DFT results

* tetragonal neodymium yttrium scandium oxide NdYSc₂O₆ in P4₂mc: DFT (r2SCAN) (remark: 4f levels left out) computed bandgap 4.59 eV
* triclinic Al₇BBe₄O₁₆ in P1: hybrid DFT (HSE06) computed bandgap 8.48 eV
* trigonal zinc gallium nitride ZnGaN₂ in P3m1, no spin: DFT (r2SCAN) computed bandgap 0.00 eV
* trigonal silver indium aluminum oxide Ag₂InAlO₄ in P3̄m1: r²SCANh computed bandgap 1.93 eV